{"compound": "CoB", "space_group": "I4_1/amd, tetragonal", "method": "DFT-PBEsol", "incompressibility [GPa]": 321}
{"compound": "BaSiO3", "space_group": "P212121", "system": "+2.4% biaxial strain in the (001) plane", "method": "r2SCAN-L", "absorption edge at α = 10 μm⁻¹ [eV]": 6.009, "optical reflectance for 589 nm light [%]": 7.455, "refractive index at a wavelength of 589 nm": 1.751, "extinction coefficient at 589 nm": 0.000, "refractive index at a wavelength of 193 nm": 2.265, "extinction coefficient at 193 nm": 0.335, "observed": "unstrained BaSiO3 (P212121): refractive index = 1.67"}
{"compound": "Ga2B5N6P", "space_group": "R3m, rhombohedral", "system": "+1% equibiaxial strain in (0001)", "method": "DFT-r2SCAN", "E_strained − E_unstrained [meV/atom]": 2.510, "average in-plane stress (tensile positive) [GPa]": 5.376}
{"compound": "LaRuSn", "space_group": "P4/nmm", "method": "DFT-HSE06", "average volume per atom [Å³/atom]": 25.1}
{"compound": "TeAs2", "space_group": "P-3m1, trigonal", "system": "uniaxially strained by +1.5% along [1-100], zero transverse strain", "method": "r2SCAN+D3(BJ)", "E_strained − E_unstrained [meV/atom]": 1.829, "tension-positive uniaxial stress [GPa]": 1.683}
{"compound": "C6H5BrN2", "space_group": "P-1, triclinic", "method": "r2SCAN+D3(BJ)", "remark": "doubtful", "mh* (harmonic average over directions) [mₑ]": 3.865}
{"compound": "YbScRh2Te2", "space_group": "P-4m2, tetragonal", "system": "+0.5% equibiaxial strain in (001)", "method": "MS2", "density of states N(E) averaged over approximately EF ± 0.2 eV [states/eV per atom]": 0.564}
{"compound": "In2TeO6", "space_group": "Cmce", "method": "DFT-r2SCAN", "absorption edge at α = 10 μm⁻¹ [eV]": 3.265, "optical reflectance for 589 nm light [%]": 15.24, "refractive index at a wavelength of 589 nm": 2.271, "extinction coefficient at 589 nm": 0.134, "refractive index at a wavelength of 193 nm": 2.075, "extinction coefficient at 193 nm": 0.636}
{"compound": "RbRuF6", "space_group": "R-3m, rhombohedral", "method": "DFT-HSE06", "computed bandgap energy [eV]": 3.71}
{"compound": "Re3Si", "space_group": "Fm-3m, cubic", "system": "keeping the Ti3Si lattice", "method": "HSEsol", "computed bandgap energy [eV]": 0.00}
{"compound": "Ni5CdP", "space_group": "P4/mmm, tetragonal", "system": "keeping the Ni5InP lattice", "method": "DFT (LDA)", "density of states N(E) averaged over approximately EF ± 0.2 eV [states/eV per atom]": 0.747}
{"compound": "ordered In0.25Ga0.75P0.5Sb0.5", "space_group": "Cmm2, orthorhombic", "system": "-3% strain applied along the [100] axis", "method": "DFT-HSE06", "computed direct band gap [eV]": 0.384}
{"compound": "RuCu2Al3", "space_group": "P-3m1, trigonal", "method": "PET-OMat-S (machine-learned potential)", "elastic stiffness coefficient c44 [GPa]": 37.21, "Hill-averaged Poisson ratio": 0.348, "longitudinal wave speed cL in a polycrystal [km/s]": 5.701, "polycrystalline transverse sound velocity [km/s]": 2.754, "Debye temperature from elastic constants [K]": 388.6}
{"compound": "Sn7S2Se2Te3", "space_group": "C2/m, monoclinic", "system": "uniaxially strained by +3% along [100], zero transverse strain", "method": "DFT-PBEsol", "E_strained − E_unstrained [meV/atom]": 7.160, "tension-positive uniaxial stress [GPa]": 2.507}
{"compound": "ordered ScNi2Si0.5Ge0.5C", "space_group": "Amm2, orthorhombic", "method": "r2SCAN+rVV10", "remark": "doubtful: the average over energy may be far from the value at the Fermi level itself, and can even change the other way", "density of states N(E) averaged over approximately EF ± 0.2 eV [states/eV per atom]": 0.693}
{"compound": "β-cristobalite SiO2", "space_group": "I-42d, tetragonal", "method": "HSE06+BSE", "binding energy of the lowest Q = 0 exciton [eV]": 1.506, "589 nm refractive index with excitonic contributions included": 1.524, "observed": "SiO2 (quartz, P3121): refractive index = 1.553 (at 589.3 nm, 293 K); SiO2 (α-quartz, P3121): exciton binding energy = 0.6 eV (single crystal, approximate, absorption edge minus first exciton peak)"}
{"compound": "Mg3In2P4", "space_group": "C2/c, monoclinic", "system": "under 6 GPa pressure", "method": "DFT-HSE06", "computed direct band gap [eV]": 1.856}
{"compound": "Cu2CaGeTe4", "space_group": "I-4, tetragonal", "method": "MACE-MPA-0+D3(BJ) (machine-learned potential)", "formation energy from the elements [eV atom⁻¹]": -0.27}
{"compound": "Cs2FeF6", "space_group": "P-3m1, trigonal", "system": "FM", "method": "DFT-PBEsol", "formation energy from the elements [eV atom⁻¹]": -2.42}
{"compound": "SnMoS2Se2", "space_group": "P-3m1", "method": "rev-vdW-DF2", "average volume per atom [Å³/atom]": 21.5}
{"compound": "K2SI3Br3", "space_group": "Fmm2, orthorhombic", "system": "+2.4% equibiaxial strain in (001)", "method": "DFT (LDA)", "E_strained − E_unstrained [meV/atom]": 2.829, "average in-plane stress (tensile positive) [GPa]": 0.524}
{"compound": "Sc2Fe17", "space_group": "R-3m, rhombohedral", "method": "MACE-MPA-0 (machine-learned potential)", "average volume per atom [Å³/atom]": 13.0}
{"compound": "BaLa2MgS5", "space_group": "I4/mcm, tetragonal", "method": "DFT-r2SCAN", "electron effective mass [mₑ]": 0.54}
{"compound": "MgHf2Ni4Al", "space_group": "P-3m1, trigonal", "system": "+1% equibiaxial strain in (10-10)", "method": "DFT-HSE06", "density of states N(E) averaged over approximately EF ± 0.2 eV [states/eV per atom]": 0.425}